Simulation summary

crystal, space group, system, method, result
ZnCo2O4, Fd-3m, "neutral Zn vacancy, 28-atom cell", SCAN+rVV10, net spin moment of the cell 2 μB; largest spin moment on one atom 0.211 μB
tetragonal Nb8Mn, "I4/mmm, No. 139", -, r2SCAN+rVV10, density of states within about 0.2 eV of the Fermi level 1.125 states/eV per atom